According to r²SCAN on a learned potential's geometries, an added chlorine atom in amorphous Mo2C (averaged over structural models) (remark: an unconverged hop may be higher; a learned potential made the glass) has an average hopping distance along the lowest-barrier endless path of 1.3 angstrom.

According to r²SCAN on a learned potential's geometries, an added fluorine atom in amorphous W36Si14N50 (averaged over structural models) (remark: an unconverged hop may be higher; a learned potential made the glass) has an average hopping distance along the lowest-barrier endless path of 1.7 angstrom.